Simulation summary

We ran r2SCAN meta-GGA on Fe$_{3}$O$_{4}$ [I4$_{1}$/amd, No. 141] and found that its lattice constant a is 5.975 angstrom and its c-axis lattice parameter is 8.445 angstrom.
We ran DFT (PBEsol) on a (001)-oriented film of MgCd$_{4}$O$_{5}$ (thickness ≈ 9 Å) and found that its lattice constant a is 7.298 angstrom, its average nearest-neighbour interatomic distance is 2.211 angstrom and its geometric thickness (center to center of the outermost atoms) is 6.935 angstrom.